* hexagonal MoP (molybdenum phosphide) (P-6m2), (11-20) surface plane, 11.3 Å thin film: PBE mean distance to the closest neighbouring atom 2.431 Å, slab thickness d between the centres of the outermost atoms 10.03 Å, minimum interatomic distance 2.376 Å
* monoclinic ordered In0.75Ga0.25Se (Cm), freestanding sheet, 2 layers thick: PBE+D3(BJ) mean distance to the closest neighbouring atom 2.587 Å, out-of-plane distance between the outermost atoms 13.61 Å, mean layer spacing 8.249 Å
* monoclinic ordered Ge0.5Si0.5P (Cm), freestanding sheet, 2 layers thick: PBE+D3(BJ) mean distance to the closest neighbouring atom 2.306 Å, out-of-plane distance between the outermost atoms 11.16 Å, mean layer spacing 6.322 Å
* tetragonal Bi2O2S (bismuth oxysulfide) (I4/mmm), (100) surface plane, 7.6 Å thin film: PBEsol mean distance to the closest neighbouring atom 2.285 Å, slab thickness d between the centres of the outermost atoms 6.107 Å, minimum interatomic distance 2.096 Å
* (001) B20 iron monosilicide surface, 8.8 Å thin film: PBEsol (remark: doubtful) mean distance to the closest neighbouring atom 2.284 Å, slab thickness d between the centres of the outermost atoms 7.371 Å, minimum interatomic distance 2.261 Å
* (11-20) hexagonal TaSnS2 surface (P6_3/mmc), 8.2 Å thin film: PBEsol mean distance to the closest neighbouring atom 2.501 Å, slab thickness d between the centres of the outermost atoms 6.811 Å, minimum interatomic distance 2.352 Å
* (100) orthorhombic TiMoSi2 surface (Pmn2_1), 4.0 Å thin film: PBE mean distance to the closest neighbouring atom 2.513 Å, slab thickness d between the centres of the outermost atoms 2.302 Å, minimum interatomic distance 2.507 Å
* KGaF4 (I-4m2), (100) surface, 11.2 Å film: PBEsol (remark: doubtful: the pseudopotential, basis or grid may have caused an error) mean distance to the closest neighbouring atom 1.978 Å, minimum interatomic distance 1.833 Å
* (100) monoclinic ordered Sc0.5Al0.5N surface (C2/m), 19.7 Å thin film: PBE mean distance to the closest neighbouring atom 2.093 Å, slab thickness d between the centres of the outermost atoms 17.58 Å, minimum interatomic distance 2.015 Å
* ScAlO3 (R-3), (11-20) surface, 5.1 Å film: PBE mean distance to the closest neighbouring atom 1.877 Å, slab thickness d between the centres of the outermost atoms 4.298 Å, minimum interatomic distance 1.780 Å
* (11-20) rhombohedral CoAuTl2Al2 surface (R-3m), 4.2 Å thin film: PBE mean distance to the closest neighbouring atom 2.513 Å, slab thickness d between the centres of the outermost atoms 2.476 Å, minimum interatomic distance 2.384 Å
* AgP2 (P21/c), (001) surface, 7.1 Å film: PBEsol mean distance to the closest neighbouring atom 2.244 Å, slab thickness d between the centres of the outermost atoms 5.965 Å, minimum interatomic distance 2.104 Å